According to DFT-r2SCAN, MgTaVPt3Ge3 (Cm) has a bulk modulus of 160 GPa.

At the derived from AMSET without the carriers' screening of phonons (r2SCAN's bands fitted to HSE06's, with spin-orbit coupling), and from the phonons' Boltzmann equation (r2SCAN) level, Hf2ZrN4 (Cmcm) shows a peak figure of merit with electrons at 300 K for the calculated lattice of 0.02.